First-principles data

formula; space group; system; theory; remark; result
In2Sc4O; I4/mmm; neutral antisite scandium on the indium sublattice (ScIn), 35-atom cell; r2SCAN+D3(BJ); -; average DOS within approximately ±0.4 eV of the Fermi level 0.613 states/eV per atom
ScIrO4; P21/c; (001) surface, 7.0 Å film; optPBE-vdW; -; ionization potential (IP) 5.92 eV
LaPdAuGe2; P4/nmm; (100) surface, 8.8 Å film; r2SCAN+SOC; -; average DOS within approximately ±0.2 eV of the Fermi level 0.608 states/eV per atom
Al5As2Sb3; R3m; (11-20) slab, 4.2 Å film; HSE06; -; calculated min. direct gap 2.360 eV
CaSrNI; P-6m2; neutral strontium vacancy (VSr), 32-atom cell, from the pure elements; vdW-DF-cx; doubtful: it includes the strain energy of another functional's geometry; E_form 5.19 eV
ZrTi2In5; I4/mmm; -; r²SCAN; -; average DOS within approximately ±0.4 eV of the Fermi level 0.517 states/eV per atom
Sn2IrEu; Cmcm; (001) slab, 15.0 Å film; r²SCAN; -; work function φ 4.01 eV
YAgSe2; P-3m1; (11-20) surface, 16.1 Å film; r²SCAN; -; ionization potential (IP) 5.38 eV